Computed values

Al4N2PAs (P3m1), selenium atom occupying an arsenic lattice site, 1/4 substitution by OFR2 (remark: doubtful: it includes the strain energy of another functional's geometry) => ΔE_sub -0.19 eV
ZrAg5 intermetallic (P4/mmm) by EAM (force field) => lowest q = 0 optical phonon frequency ν_opt (minus sign if imaginary) 59.88 1/cm
orthorhombic AlPdY by HSEsol => DOS within ~0.4 eV of EF 0.389 states/eV per atom
Ti2ZrMoSe8, Sb substituting for Se (next to 1 Mo and 2 Ti) in a sheet, 1 in 16 by DFT (PBEsol) => DOS within ~0.4 eV of EF 0.487 states/eV per atom, spin polarization P close to the Fermi level 0.67 %, total spin moment ms of the cell 1.161 μB, max. atomic spin moment ms 0.583 μB
iridium oxide (IrO2) (Pa-3) by HSE12s => DOS within ~0.4 eV of EF 0.545 states/eV per atom
Sr5CaZn6 intermetallic (Cmmm), (100)-oriented surface, 8.0 Å slab by OFR2 => electron work function 2.79 eV
CrTiSiN (R3m), (11-20) surface, 4.3 Å film by DFT (PBEsol) => calculated energy gap 0.00 eV
Zn3HgS3Te (P3m1) by r2SCAN+D4 => calculated max. energy gap near EF 0.233 eV, calculated gap between the highest occupied and lowest unoccupied levels 0.233 eV